DFT results

At the DFT-PBE level, L12 FeNi3 in Pm-3m, No. 221 shows a total magnetic moment per atom of 1.19 μB/atom. Experiment gives it a saturation moment per atom of 1.2 μB (Cu3Au type, 0 K, ordered state).

At the optB88-vdW level, ordered W0.5Mo0.5As0.5P0.5 in Pmm2, No. 25 (+3% [010] uniaxial strain) shows an electronic density of states near the Fermi level (within about 0.4 eV) of 0.499 states/eV per atom.